Simulation summary

compound, symmetry, case, method, remark, result
Si(100)(2×1) with two Br atoms per dimer (one on each Si), -, "etch step (*Si)2(*SiBr)SiBr + NH3(g) → (*Si)2(*SiBr)Si(NH2) + HBr(g) (NH3 replacing Br), 1.18 nm² cell", HSE06-D3(BJ)//r2SCAN+rVV10, r2SCAN+rVV10 missed its lab check on barriers, "activation barrier (from the adsorbed state) 0.53 eV; transition-state energy (relative to the separated reactants) 0.36 eV; reverse barrier (from an intermediate) 0.30 eV; overall barrier (largest rise from any state to a later one, desorption included) 0.68 eV"
rhombohedral perovskite LAO, -, "migration of the Cr interstitial, path: the lowest for long-range travel, charge +2", GGA-PBEsol, not checked against measurements, migration barrier 1.79 eV
gas-phase CpH elimination InCp + CH₃OH → In(CH₃O) + HCp, -, -, r2SCAN-D4//ωB97X-D3(BJ), -, reaction enthalpy at 298 K 70.4 kJ/mol
SiO₂/GaN(11̄00) stack, -, Si atom (bonded to 3 O at 1.59 to 1.71 Å and 1 N at 1.73 Å; 3.1 Å from the defect's centre; 0.9 Å into the amorphous SiO2 from the interface) at a Ga dangling bond (backed by three N) with added H (charge +2; 0.3 Å into the amorphous SiO2 from the interface) in a stack, HSE06 ΔSCF, atoms' shifts narrowly missed their lab check; one small model of the interface; the passivant doesn't stay bonded at the defect; a bond of the stack has broken; the defect has rebonded away from its first site; the frozen core made Si's shifts 12% too large in test molecules, core-level Si 2p binding-energy shift (relative to the mean line inside the amorphous SiO2 without the defect) 1.37 eV
pre-reactive complex for the protonolysis reaction Si(CH₃)(OH)₃ + H₂O → Si(OH)₄ + CH₄ in the gas phase, -, singlet, r2SCAN-D4//ωB97X-D3(BJ), not checked against measurements, enthalpy at 298 K relative to the separated reactants -33.2 kJ/mol
beta-silicon nitride, -, "Si-B pair (SiN–BSi), on the N site with 3 Si neighbours at a mean 1.73 Å, net spin 1 μB at charge +1 and 0 μB at charge 0", r2SCAN meta-GGA, "the same atoms are lower as another defect; such barriers missed their lab check, and real ones can be far lower", Marcus capture barrier (electron capture at charge +1) 2.24 eV; classical capture barrier from the configuration-coordinate curves (hole capture at charge 0) 0.03 eV; Marcus capture barrier (hole capture at charge 0) 0.01 eV
amorphous In-Ga-Zn oxide (In:Ga:Zn = 1:1:2), -, "Zn atom (bonded to 4 O; 3.89 Å from the defect) at an O vacancy holding one H (charge +1; as H on metal; the missing O was bonded to 1 In and 2 Zn; nearest metals Zn at 1.9 Å, Zn at 1.9 Å, In at 2.8 Å, Ga at 3.2 Å and Ga at 3.4 Å)", r2SCAN meta-GGA, "not checked against measurements; a learned potential made the glass; without the cell's charged background, about 0.2 eV higher per unit of positive charge; with the core hole its sign may differ", initial-state Zn 1s binding-energy shift (relative to its element's mean in the defect-free film) 0.15 eV; initial-state Zn 1s binding-energy shift (relative to the same atom without the defect) -0.08 eV
amorphous Ga-Zn mixed oxide with a molar Ga-to-Zn ratio of 1:2, -, "O atom (bonded to 1 Ga and 3 Zn at 1.85 to 2.32 Å), defect-free, quenched sample 3", LAK on r2SCAN geometries, such values missed their lab check; a learned potential made the glass, quadrupole coupling C_Q of ¹⁷O -3.21 MHz
"monoclinic HfO₂(001) after amination, with bridge-bonded NH₂ at 3.8 nm⁻² and bridge-bonded OH at 3.8 nm⁻²", -, "C atom (bonded to 2 O, and to O of the surface) of intact adsorbed CO2, coverage 0.95 per nm²", r2SCAN+rVV10, "the surface is metastable, as it has a lower form; at best metastable, as a reacted form is lower", shortest bond length C-O 1.20 Å; longest bond length C-O 1.28 Å; bond length C-O (to the surface) 1.44 Å; height above the adsorbate-free surface's top heavy atom 1.0 Å
ScAl, #221, "free-standing (110) slab, 1.91 nm thick,, 8 atomic layers", PBEsol on rescaled r2SCAN geometries, -, density of states at the Fermi level 0.537 states/(eV atom)
4H-silicon carbide, #186, "Mg-Ge pair (MgSi–GeSi), on the hexagonal site of Si and the quasi-cubic site of Si, net spin 2 μB at charge 0 and 1 μB at charge -1", HISS, the pair isn't bound at some charges; such values missed their lab check, emission width at 0 K (electron capture at charge 0) 0.44 eV; emission width at 0 K (hole capture at charge -1) 0.39 eV
alpha-aluminum oxide, #167, "Ga-C pair (GaAl–CAl), charge +2, spin 1/2, about C1 symmetry, nucleus: Al with 5 O at 1.80 to 1.94 Å, 1.88 Å from the atom with the most spin", DD-PBE0 on HSE06 geometries, the isotropic part lacks core polarization, isotropic ²⁷Al hyperfine coupling a -19.9 MHz; axial ²⁷Al hyperfine coupling b (A∥ = a + 2b) 1.09 MHz
the gas-phase oxidative addition Mo(C6H6)(CO)2 + CH3OH → MoH(C6H6)(CH3O)(CO)2, -, -, transition-state theory with Eckart tunneling on ωB97M-V//ωB97X-D3(BJ), this method missed its lab check on rates; may be far slower at low pressure, "log10 of the rate constant in cm³ molecule⁻¹ s⁻¹ (100 °C, high-pressure limit) -18.5; log10 of the rate constant in cm³ molecule⁻¹ s⁻¹ (200 °C, high-pressure limit) -17.7; log10 of the rate constant in cm³ molecule⁻¹ s⁻¹ (300 °C, high-pressure limit) -17.1; log10 of the rate constant in cm³ molecule⁻¹ s⁻¹ (400 °C, high-pressure limit) -16.6"
HZO, #7, "La-C pair (LaZr–CO), an ordered alloy, in its lowest form at each charge", HSE06 hybrid DFT, not checked against measurements, "relaxation volume (charge +1, Fermi level at the valence band top) 17.0 Å³; relaxation volume (charge +1, Fermi level at the conduction band bottom) 18.7 Å³; slope of the formation energy with tensile biaxial strain in the (001) plane (charge +1, Fermi level at the valence band top) -406 meV/%; slope of the formation energy with tensile strain under uniaxial stress along [100] (charge +1, Fermi level at the valence band top) -258 meV/%"
"one Pd atom in Cu(100) (substitutional site, top surface layer)", -, -, RPBE on rescaled rev-vdW-DF2 geometries, the same calculation in rev-vdW-DF2 missed its lab check on pure metals, "substitution energy (Pd taken from solid Pd, Cu returned to solid Cu) -0.44 eV; segregation energy (from the like site 5.4 Å deep, negative if this site is favored) -0.02 eV"
first reaction intermediate formed when the HF₂⁻ ion cleaves the In-O bond of In(OH)F(H₂O)-OIn(OH)₂(H₂O) (a model cluster for In₂O₃) in aqueous solution, -, "3 further explicit waters, etchant at 1 mol/L, a path on which the metal first binds the new group; at this point: with the bond whole and a new group other than water on the metal", ωB97M-V/SMD//B3LYP-D4, -, In-O Wiberg bond order (bond to the leaving group) 0.34; intrinsic atomic orbital charge on the central In 1.59 e; intrinsic atomic orbital charge on the leaving O -0.91 e
amorphous indium gallium zinc oxide with an atomic ratio of In:Ga:Zn = 2:1:3, -, "O atom (bonded to 2 Ga and 1 Zn at 1.82 to 2.00 Å), defect-free, quenched sample 5", LAK on r2SCAN geometries, such values missed their lab check; a learned potential made the glass, quadrupole coupling C_Q of ¹⁷O 4.01 MHz
C out-diffusion at the Mo(111) surface, -, "1.9 C atoms/nm², from its most stable site 2.15 to 4.3 Å deep to that up to 2.15 Å deep", RPBE + harmonic transition-state theory on rescaled rev-vdW-DF2 geometries and vibrations, the same calculation in rev-vdW-DF2 missed its lab check, log10 of the rate constant in s⁻¹ (200 °C) -3.7; log10 of the rate constant in s⁻¹ (300 °C) -0.8; log10 of the rate constant in s⁻¹ (400 °C) 1.3
luzonite Ga3AlAs4, P-43m, "Co on Al's site, an ordered alloy", DD-RSH-CAM, a further charge may be stable; this method missed its lab check, highest stable charge 0.00 e; lowest stable charge -1 e
low-density amorphous InGaZnO₄ (5.53 g/cm³), -, "Zn atom (bonded to 3 O and 1 H; to 3 O without the defect; 1.68 Å from the defect) at two interstitial H from a split H2 (charge 0; as one H on metal and a hydroxyl; the metals nearest to either H are Zn at 1.7 Å, Zn at 1.7 Å, Zn at 2.3 Å, Ga at 2.4 Å and Ga at 2.6 Å)", HSE06 on r2SCAN geometries, such values missed their lab check; a learned potential made the glass, quadrupole coupling C_Q of ⁶⁷Zn -10.7 MHz
clean (111) surface of aluminum, -, "Cl atom (bonded to Al of the surface) of reacted Si2Cl6 (split into Cl5Si2 (on Al) and Cl (on Al)), coverage 0.91 per nm²", r2SCAN ΔSCF on r2SCAN+rVV10 geometries, "its lab check passed, but had no case like this; other products may be lower", "core-level Cl 2p3/2 binding energy (from the Fermi level, calibrated to one measured line) 198.17 eV"
amorphous In-Ga mixed oxide with a molar In-to-Ga ratio of 1:2, -, "O atom (bonded to 2 In and 1 Ga; 3.10 Å from the defect) at an O vacancy (charge +2; the missing O was bonded to 3 Ga; nearest metals Ga at 2.1 Å, Ga at 2.4 Å, Ga at 2.5 Å, In at 3.2 Å and Ga at 3.3 Å)", HSE06 on r2SCAN geometries, such values missed their lab check; a learned potential made the glass, quadrupole coupling C_Q of ¹⁷O 5.85 MHz
"Ge(100)-(2×1) with coadsorbed OH and H (one pair per dimer, all OH along one edge of the dimer row)", -, "band of the symmetric N-C stretch of CH3 bonded to N (3 modes per cell) at the reacting site after the step O-H* + Hf(NMe2)4 → O-Hf(NMe2)3* + HNMe2, 1.3 nm² cell", GGA-PBEsol, "not checked against measurements; another conformer than in r2SCAN+rVV10; the product may have lower forms; rough, from few k-points", "infrared intensity (per cell, summed over both in-plane directions) 360 km/mol"
deprotonation of aqueous [Ce(C₂H₇O₇P₂)(H₂O)₇]³⁺ to give [Ce(C₂H₆O₇P₂)(H₂O)₇]²⁺ and H⁺, -, "ligand, in any protonation state: 1-hydroxyethane-1,1-diphosphonate", ωB97M-V/C-PCM//B3LYP-D4 with no outer waters and a literature proton hydration energy, the same calculation in ωB97M-V/SMD missed its lab check, pKa at 25 °C -12.4